Simulation summary

PtFeLaGe$_2$ (I$\bar{4}$m2)
functional: DFT (PBE)
calculated density: 9.319 g cm⁻³
average nearest-neighbour interatomic distance: 2.657 Å
cell length a: 4.319 Å
unit-cell parameter c: 10.22 Å
⟨d$_{NN}$⟩ (Ge site, 5-fold coordination): 2.518 Å

IrCoMn (Imma)
functional: DFT (PBEsol)
remark: not the ground state
magnetic moment per atom: 1.75 μB/atom

BaAl2ZrO6 (P4/mmm)
functional: r2SCAN meta-GGA
cell volume per atom: 10.5 Å^3/atom

Ni$_6$FeV (Cmmm)
functional: DFT (PBEsol)
heat of formation: -0.16 eV/atom

Ruddlesden-Popper Ba2SnO4 (I4/mmm), +3% biaxial strain in the (001) plane
functional: rigid-ion Morse (force field)
E(ε) − E(0): 17.61 meV atom⁻¹
mean biaxial stress (tension positive): 5.362 GPa

CoMoTi (Amm2)
functional: DFT (PBE)
max. atomic spin moment m$_s$: 0.270 Bohr magnetons

ruthenium tetraoxide (RuO$_4$) (C2/c), biaxial ε$_∥$ = +0.75%, (100) plane
functional: DFT-LDA
conduction-band effective mass: 2.93 m_0

HfSiC$_2$ (P6$_3$mc)
functional: DFT (PBE)
conduction-band effective mass: 0.52 m_0